crystal	symmetry	theory	remark	result
Se6 Ta3 Y1	P6322	r2SCAN with spin–orbit coupling	-	electronic band gap at the r2SCAN+SOC level 0.43 eV
MnBr2	R-3m	r2SCAN+U+rVV10	-	mean atoms-in-molecules (AIM) charge on Mn 1.35 e; mean atoms-in-molecules (AIM) charge on Br -0.68 e
Ni5Pd2Pt2	C2/m	r²SCAN	-	saturation magnetisation μ_0M_s 0.57 T; Fermi-level spin polarization -76 %
beta-GeSe2	P21/c	r2SCAN+rVV10	-	mean Ge Bader volume 15.2 Å^3; mean Se Bader volume 36.0 Å^3
Ba5Mg4Ag4	I4/m	r²SCAN	-	interband contribution to ε2 at 0.5 eV 69; interband contribution to ε2 at 0.75 eV 55; interband contribution to ε2 at 1 eV 36; interband contribution to ε2 at 1.25 eV 24; interband contribution to ε2 at 1.5 eV 18; interband contribution to ε2 at 2 eV 13
La2MgAg4Ga3	P-4m2	r²SCAN	-	real permittivity ε′ at 633 nm -5.1; imaginary permittivity ε″ at 633 nm 14
H6 La1 O6 P3	P-1	r²SCAN	-	mean La Bader volume 18.1 Å^3; mean H Bader volume 10.2 Å^3; mean P Bader volume 4.6 Å^3; mean O Bader volume 16.7 Å^3
Cl6 K2 Ni1	Fm-3m	r2SCAN+U+rVV10	-	potassium 3p occupation number per atom 6.0; centre of gravity of the occupied K 3p states with respect to the top of the valence band -11.45 eV; nickel 3d occupation number per atom 8.3; centre of gravity of the occupied Ni 3d states with respect to the top of the valence band -3.67 eV; chlorine 3p occupation number per atom 5.4; centre of gravity of the occupied Cl 3p states with respect to the top of the valence band -1.80 eV
C24H38Cu4I6N4O4	P-1	r2SCAN+rVV10	-	energy separation between the two highest valence bands 0.19 eV
Sm2Ru5Ga9	I4/mmm	r²SCAN	-	interband contribution to ε2 at 3 eV 12; interband contribution to ε2 at 5 eV 14
Ir4 Ni1 P3 Y2	P-4m2	r²SCAN	-	main component Vzz of the EFG tensor at Y -2.42 ×10²¹ V/m²; Y quadrupolar asymmetry parameter ηQ 0.40; main component Vzz of the EFG tensor at Ni -2.65 ×10²¹ V/m²; Ni quadrupolar asymmetry parameter ηQ 0.00; Ni NQCC (absolute value) 10.4 MHz; highest-frequency Ni NQR line 5.19 MHz
Co1 O6 Sr2 W1	C2/m	r2SCAN+U	-	magnetic transition temperature (MFA) 34 K; θCW -35 K; magnon bandwidth W 5.9 meV; largest spin-wave velocity 6.9 km/s; lowest spin-wave speed c_min 0.50 km/s
K2 Mo1 O8 P1 Yb1	Ibca	r²SCAN	-	volume per atom 15.5 A^3/atom
Al1 Co1 Fe14	Cmmm	r²SCAN	-	mean Fe Bader volume 12.0 Å^3; mean Co Bader volume 12.3 Å^3; mean Al Bader volume 7.7 Å^3
Ca2 O6 Rh1 Ti1	P21/c	r²SCAN	-	product of resistivity and electron mean free path along the least favourable axis 40.8 ×10⁻¹⁶ Ω m²; transport spin polarization Pt -100 %
Ca2Mn2C2N	C2/m	r²SCAN	-	N NQCC (absolute value) 0.545 MHz; highest-frequency N NQR line 0.503 MHz
F2 Ge1 S1	Pnna	r2SCAN+rVV10	-	mean Ge Bader volume 9.8 Å^3; mean S Bader volume 30.5 Å^3; mean F Bader volume 16.2 Å^3
Ta2V2C3	C2/m	r²SCAN	metallic, and in good metals electrons carry most of the heat	κe (Wiedemann–Franz, 300 K) 28 W m-1 K-1; bulk-to-shear modulus ratio 1.74; speed of sound (longitudinal) 6.47 km/s; transverse wave speed cT 3.69 km/s; average sound speed v_avg 4.10 km/s; T_Debye 544 K; amorphous limit of the lattice thermal conductivity 1.5 W m-1 K-1
Co2 Ti1 V1	P4/mmm	r²SCAN	-	magnetic moment 0.77 μB/atom
Cl4 I1 Tl1	Fddd	r2SCAN+rVV10	-	mean atoms-in-molecules (AIM) charge on Tl 0.79 e; mean atoms-in-molecules (AIM) charge on I 1.18 e; mean atoms-in-molecules (AIM) charge on Cl -0.49 e
Cu1 O7 Y4	C2/m	r²SCAN	-	C46 -40.3 GPa
Ca2LaRu	Cmcm	r2SCAN+rVV10	-	La NQCC (absolute value) 58.7 MHz; highest-frequency La NQR line 12.5 MHz; main component Vzz of the EFG tensor at Ru -8.87 ×10²¹ V/m²; Ru quadrupolar asymmetry parameter ηQ 0.73; Ru NQCC (absolute value) 98.6 MHz; highest-frequency Ru NQR line 27.3 MHz
Cu2SF	Imma	r²SCAN	-	C44 13.8 GPa; C55 10.2 GPa; C66 31.5 GPa
As1 Ca8 Sb5	I-4	r2SCAN+rVV10	-	B0 44 GPa